compound  case  method  remark  ΔE_ads (negative means binding) [eV]
H2O adsorbed on α-quartz SiO2(0001) with 9.7 F per nm²  coverage 0.70 per nm², intact  rev-vdW-DF2//r²SCAN+rVV10  not checked against measurements  -0.27